MACE-MPA-0 (machine-learned potential) gives orthorhombic Sb4SiSe4S4 (Imm2) (remark: doubtful: it relaxed to a cell whose proportions differ from the given one's by over 8%) a formation enthalpy of -0.3 eV/atom. rVV10 predicts that monoclinic ordered GaTe0.375Se0.625 (Cm) has a formation enthalpy of -0.5 eV/atom. r²SCAN-L predicts that hexagonal Mg3Y3PdCuGa (P-6) (remark: doubtful: it includes the strain energy of another functional's geometry) has a formation enthalpy of -0.5 eV/atom. MACE-MPA-0 (machine-learned potential) gives tetragonal Mg4Ag4BiSb3 (I4mm) a formation enthalpy of -0.2 eV/atom. rev-vdW-DF2 predicts that MoW2ZrS6Te2 (Imm2) (remark: doubtful: it includes the strain energy of another functional's geometry) has a formation enthalpy of -0.9 eV/atom. HSE06 predicts that orthorhombic CoCuPt2NiAl5 (Amm2) has a formation enthalpy of -0.7 eV/atom. r2SCAN predicts that trigonal SrSiVBiO8 (P3) has a formation enthalpy of -2.2 eV/atom. PET-MAD-S 1.6 (machine-learned potential) gives orthorhombic AgInTiS3 (Cmcm) a formation enthalpy of -0.9 eV/atom. MS-PBEl gives cubic V4CuTe8 (F-43m) (remark: doubtful: it includes the strain energy of another functional's geometry) a formation enthalpy of -0.4 eV/atom. PBEsol predicts that tetragonal ordered Ag2Te0.5Se2.5 (I4/m) has a formation enthalpy of -0.1 eV/atom. PBEsol predicts that trigonal BaCaIrZn6 (P3m1) has a formation enthalpy of -0.2 eV/atom. r2SCAN predicts that rhombohedral Mg5ZnS5Se (R3) has a formation enthalpy of -1.5 eV/atom. r2SCAN predicts that Ca2AlCrF10 (P-1) has a formation enthalpy of -3.8 eV/atom. LDA gives TaW2Mo (Immm) (remark: doubtful: it includes the strain energy of another functional's geometry) a formation enthalpy of -0.1 eV/atom. PBEsol predicts that monoclinic Ca4PtAu (C2/c) has a formation enthalpy of -0.6 eV/atom. mBEEF predicts that AgZn2Ga (P4/mmm) (remark: doubtful: it includes the strain energy of another functional's geometry) has a formation enthalpy of 0.0 eV/atom. rSCAN predicts that orthorhombic MgHg4SeTe4 (Imm2) (remark: doubtful: it includes the strain energy of another functional's geometry) has a formation enthalpy of -0.4 eV/atom. PBEsol predicts that triclinic Ag4Ga4TeSSe6 (P1) has a formation enthalpy of -0.3 eV/atom. r²SCAN+SOC gives orthorhombic Sr2Au2Sb (Immm) a formation enthalpy of -0.9 eV/atom. r²SCAN+rVV10 predicts that tetragonal La3Fe2N3P2 (I4/mmm) has a formation enthalpy of -1.3 eV/atom. OFR2 predicts that Hf3ZrN4 (C2/c) (remark: doubtful: it includes the strain energy of another functional's geometry) has a formation enthalpy of -2.0 eV/atom. PBEsol predicts that monoclinic MgPb4Se5 (C2/m) has a formation enthalpy of -0.7 eV/atom. mBEEF gives monoclinic MgIn2Se2Te2 (C2) (remark: doubtful: it includes the strain energy of another functional's geometry) a formation enthalpy of -0.7 eV/atom. r²SCAN+SOC predicts that LaAuZn2Ge (I4mm) has a formation enthalpy of -0.7 eV/atom. r2SCAN gives orthorhombic MgAlGaO4 (Imma) a formation enthalpy of -2.9 eV/atom. SCAN+rVV10 gives cubic ordered Sr0.75Ca0.25O (Pm-3m) a formation enthalpy of -3.1 eV/atom. PBEsol predicts that tetragonal RuPb2 (I4/mcm) has a formation enthalpy of 0.2 eV/atom. PBEsol predicts that tetragonal Y6Au4AlGa (I4/mmm) has a formation enthalpy of -0.8 eV/atom. r2SCAN gives orthorhombic Li2RuSnO6 (Pnn2) a formation enthalpy of -1.6 eV/atom. PBEsol gives TiPdNiAu (I-4m2) a formation enthalpy of -0.5 eV/atom. HSE06 gives monoclinic TiV5 (C2/m) (remark: doubtful: it includes the strain energy of another functional's geometry) a formation enthalpy of 0.1 eV/atom. r2SCAN gives monoclinic Pt2AuAg8 (C2/m) a formation enthalpy of 0.0 eV/atom.